| Compound | Case | Theory | Remark | Number of unpaired electrons in the +2 charge state | Number of unpaired electrons in the +1 charge state | Number of unpaired electrons in the 0 charge state | Number of unpaired electrons in the -1 charge state | Number of unpaired electrons in the -2 charge state | μ_Ni in the PAW sphere at defect charge state q = +2 [μB] |
|---|---|---|---|---|---|---|---|---|---|
| rutile MgF2 | Ni interstitial (Ni_i) | r²SCAN | a lower state may be missing | 2 | 1 | 0.0 | 1 | 0.0 | 1.72 |